With r2SCAN, we obtain for orthorhombic Cs3Y3Zn3BiSe8 (Cmcm) (far configuration) a shortest distance between the two Bi atoms of 6.140 Å.
Calculations on triclinic Rh9BiP5 (P1) (intermediate pair) with PBEsol yield a shortest distance between the two Bi atoms of 3.768 Å.
Calculations on hexagonal Ti7BiGa4N4 (P-6m2) (intermediate pair) with r2SCAN yield a shortest distance between the two Bi atoms of 3.219 Å.
Calculations on monoclinic Hf9BiSi5 (C2/m) (far configuration) with r2SCAN yield a shortest distance between the two Bi atoms of 4.538 Å.